DFT results

compound, system, functional, remark, segregation energy from a substitutional site in bulk Ru (negative if bound) (most stable site) [eV]
"Mg at the [1-100](11-22) STGB in hcp Ru (tilt axis [1-100], boundary plane (11-22))", one solute atom per 0.95 nm², RPBE, the same calculation in r2SCAN missed its lab check, -0.46